crystal & symmetry & method & remark & top zone-centre optical mode [cm^-1] \\
\hline
La$_{4}$Zn$_{3}$O$_{9}$ & Pnma & r2SCAN0 & without LO-TO splitting & 698 \\